Computed values

an AbbA BcA SnSSe/GaSe bilayer, SnSSe on top with its Se plane facing GaSe, then Sn, then S (stacking sequence read from the bottom up, capital letters denote anions, lattice-matched by strain) was studied in rev-vdW-DF2 (remark: not checked against measurements), where its ΔV (top vacuum − bottom vacuum) equals -427.7 mV, its ω_shear (rigid layers) equals 14.4 1/cm and its LB mode frequency (rigid-layer approximation) equals 27.4 1/cm.